First-principles data

1. 4H-SiC (P63mc), Bi on C's site, on the 2b site with 4 Si neighbours at a mean 1.88 Å: HSE06 shortest Bi–Si bond length, q = +2 2.36 angstrom, Bi dopant offset from the lattice site at q = +2 0.04 angstrom, shortest Bi–Si bond length, q = +1 2.34 angstrom, Bi dopant offset from the lattice site at q = +1 0.02 angstrom, shortest Bi–Si bond length, q = 0 2.35 angstrom, Bi dopant offset from the lattice site at q = 0 0.03 angstrom